Simulation summary

orthorhombic H18 Mg8 Os3 Si1 (#65)
functional: r²SCAN
average volume per atom: 9.5 Å3/atom

rhombohedral Pr3 Pt2 (#148)
functional: r²SCAN
average volume per atom: 27.1 Å3/atom